First-principles data

Crystal & Case & Theory & Remark & Stable charge state for EF from EV to EC in In0.5Ga0.5As [e] \\
\hline
near-interface As vacancy at Al2O3 on As-terminated In0.5Ga0.5As(001) & 1.1 Å into the In0.5Ga0.5As from interface 1, the upper As-terminated (001) face of In0.5Ga0.5As against Al2O3, at a site bonded to 1 Al + 1 Ga + 1 In & r2SCAN meta-GGA & one site in one model; shallow levels aren't counted & 1 \\